Computed values

compound; symmetry; theory; mean atomic volume [Å³/atom]
Co₂PtAl₃ intermetallic; P4/mmm; r2SCAN; 12.5
Zn2TcBr8; C2/m; r2SCAN+rVV10; 28.9
strontium silver gallium germanide (Sr₂AgGa₄Ge₃); P4̄m2; r2SCAN; 21.7
zinc nickel aluminum oxide (ZnNiAlO₄); C2/c; r2SCAN+U; 9.6